Simulation summary

Crystal; Symmetry; Functional; Reflectance at a wavelength of 450 nm [%]; Reflectance at a wavelength of 550 nm [%]; Reflectance at a wavelength of 633 nm [%]; Reflectance at a wavelength of 650 nm [%]
LaMgIn2; P4/mmm, #123; r²SCAN; 64; 70; 70; 71
Y2Au3Al6; P-62m, #189; r²SCAN; 51; 49; 46; 46
Nb5Ni4P4; I4/m, #87; r²SCAN; 50; 51; 54; 54
MgRuBi; I4/mmm, #139; r²SCAN; 45; 49; 50; 49
Ca6Pb2N; Fm-3m; r²SCAN; 43; 49; 47; 46
ScZrNiRu; Pmmm, #47; r²SCAN; 47; 45; 48; 48
Mo3Rh3Pd2; Immm, #71; r²SCAN; 70; 70; 69; 69
La3IrC4; C2/m; r²SCAN; 36; 37; 47; 48
Nd2Cu2Cd; P4/mbm, #127; r²SCAN; 41; 51; 52; 54
La4Co2Rh; I-42d, #122; r²SCAN; 59; 59; 64; 64
Ca2Ag3Al; Fmmm; r²SCAN; 75; 73; 67; 66
CaAg; Pm-3m, #221; r²SCAN; 51; 68; 70; 68